Calculated properties

At the r2SCAN level, NiIrZn2 [Fm-3m] shows a mean atomic volume of 12.7 Å3/atom.
At the r2SCAN level, KCaI2Br [Cmcm] shows an optical dielectric constant calculated with r2SCAN of 3.28.